Calculated properties

HSE06 run on ScZnIn intermetallic [P63mc, no. 186], (11-20) surface, 6.7 Å thick layer finished: theoretical electronic band gap = 0.0 eV
r2SCAN run on Mg2AgGa8 [Cmmm] finished: length of lattice vector a = 5.778 Å, cell length b = 5.800 Å, length of lattice vector c = 11.99 Å
LDA run on InBiO2 [R-3m], Cd substituting for In, 1 in 7 finished: near-Fermi-level density of states (DOS, window half-width ≈ 0.4 eV) = 0.136 states/eV per atom
MGGAC run on Hf3RhCo2Al3 [P-62m] finished: near-Fermi-level density of states (DOS, window half-width ≈ 0.2 eV) = 0.598 states/eV per atom
r2SCAN run on Au2GeSb [R-3m, no. 166], neutral germanium-on-antimony antisite defect, 28 atoms per supercell finished: near-Fermi-level density of states (DOS, window half-width ≈ 0.4 eV) = 0.442 states/eV per atom
PBEsol+SOC run on AmOCl [P4/nmm, no. 129], bromine substituting for chlorine, on 1 of 8 sublattice sites finished: net spin magnetisation per cell = 45.17 Bohr magnetons, maximum spin magnetic moment on a single atom = 5.631 Bohr magnetons, highest atom-resolved orbital moment mL in absolute value = 1.753 Bohr magnetons
r2SCAN+SOC run on Rh2Pt intermetallic [I4/mmm, no. 139], neutral rhodium vacancy, 27-atom host supercell, Pt-rich regime finished: defect formation energy = 1.4 eV
r2SCAN run on LuScTa2O8 (lutetium scandium tantalum oxide) [C2, no. 5], neutral tantalum vacancy (site 1 of 2), 24 atoms per supercell finished: net spin magnetisation per cell = 5 Bohr magnetons, maximum spin magnetic moment on a single atom = 1.059 Bohr magnetons